Pr2Mn4Co13 intermetallic (R3m) by r2SCAN → ρ 8.06 g cm⁻³, E_compound − E_competing phases 107 meV per atom, N(E_F) 0.63 per eV per atom
Pd2Ag3 (R-3m) by r2SCAN → ρ 11.01 g cm⁻³, E_compound − E_competing phases 10 meV per atom, atomization energy per atom 3.43 eV per atom, N(E_F) 0.43 per eV per atom